Relaxed structures from a DFT study of the reaction WOCl4* → WCl4* + O* on Si-terminated tetragonal WSi2(112) precovered with 3.2 N(CH3)2 per nm²

They can include metastable forms and reference structures, such as a clean host or a free molecule. Learned potentials proposed many of the starting structures, and made any amorphous part.

A slab (C8H24N4Si60W24), relaxed in rev-vdW-DF2 with the first 48 atoms held:
120
Lattice="12.8777 0 0 -3.2607 9.6582 0 0 0 27.5" pbc="T T F"
Si 3.079 3.092 6
Si 9.518 3.092 6
Si -0.154 6.311 6
Si 6.285 6.311 6
Si 3.051 9.531 6
Si 9.49 9.531 6
Si 5.51 2.3 6.67
Si 11.949 2.3 6.67
Si 2.276 5.519 6.67
Si 8.715 5.519 6.67
Si -0.957 8.739 6.67
Si 5.482 8.739 6.67
W 1.479 1.485 7.322
W 7.918 1.485 7.322
W 4.685 4.705 7.322
W 11.124 4.705 7.322
W 1.451 7.924 7.322
W 7.89 7.924 7.322
Si 3.887 0.671 7.973
Si 10.326 0.671 7.973
Si 0.654 3.89 7.973
Si 7.093 3.89 7.973
Si 3.86 7.109 7.973
Si 10.299 7.109 7.973
Si 3.085 3.098 8.643
Si 9.524 3.098 8.643
Si -0.148 6.317 8.643
Si 6.29 6.317 8.643
Si 3.057 9.537 8.643
Si 9.496 9.537 8.643
W 5.493 2.283 9.294
W 11.932 2.283 9.294
W 2.26 5.503 9.294
W 8.699 5.503 9.294
W -0.973 8.722 9.294
W 5.465 8.722 9.294
Si 1.462 1.468 9.946
Si 7.901 1.468 9.946
Si 4.668 4.688 9.946
Si 11.107 4.688 9.946
Si 1.435 7.907 9.946
Si 7.874 7.907 9.946
Si 3.893 0.676 10.616
Si 10.332 0.676 10.616
Si 0.66 3.896 10.616
Si 7.099 3.896 10.616
Si 3.866 7.115 10.616
Si 10.304 7.115 10.616
W 3.082 3.097 11.264
W 9.515 3.09 11.26
W -0.149 6.319 11.266
W 6.291 6.311 11.263
W 3.056 9.536 11.257
W 9.486 9.536 11.25
Si 5.512 2.3 11.874
Si 11.946 2.304 11.875
Si 2.277 5.514 11.878
Si 8.728 5.508 11.885
Si -0.954 8.74 11.876
Si 5.479 8.743 11.876
Si 7.874 7.91 12.742
Si 1.439 1.455 12.799
Si 7.892 1.469 12.765
Si 4.648 4.697 12.775
Si 11.079 4.671 12.828
Si 1.426 7.91 12.794
W 0.663 3.903 13.15
W 3.907 0.699 13.16
W 10.36 0.698 13.175
W 7.115 3.916 13.166
W 3.889 7.135 13.158
W 10.326 7.14 13.158
Si 2.998 3.093 13.879
Si 9.475 3.081 13.877
Si -0.214 6.288 13.87
Si 6.266 6.301 13.856
Si 3.013 9.525 13.867
Si 9.445 9.505 13.85
Si 5.44 2.451 14.344
Si 5.49 8.797 14.357
Si 11.983 2.395 14.525
Si 2.163 5.715 14.488
Si 8.661 5.74 14.52
Si -1.012 8.927 14.513
H 4.255 4.981 16.176
N 2.272 5.69 16.236
N -1.038 9.016 16.247
H 4.003 0.477 16.347
H 10.356 0.937 16.35
N 11.983 2.271 16.256
N 8.671 5.572 16.261
H 10.78 5.556 16.299
H 0.743 3.582 16.457
H 10.042 7.933 16.479
H 6.587 5.452 16.553
H 0.325 6.404 16.62
H 10.018 4.076 16.94
C 9.927 5.179 16.884
C 3.576 5.519 16.855
C 3.18 0.151 16.998
C 11.066 1.444 17.018
H 7.476 3.981 17.041
C 7.52 5.091 17.007
C 0.058 2.99 17.081
C 1.306 6.323 17.113
H 4.051 6.49 17.113
C -2.092 8.472 17.082
H 2.704 1.053 17.433
H 1.624 7.346 17.401
H 11.609 0.67 17.592
H -2.61 9.281 17.633
H 10.491 2.053 17.742
H 0.66 2.287 17.69
H -0.461 3.673 17.783
H 3.48 4.928 17.784
H -1.677 7.774 17.835
H 0.344 9.22 17.832
H 9.994 5.584 17.91
H 7.564 5.466 18.045
H 1.182 5.735 18.042
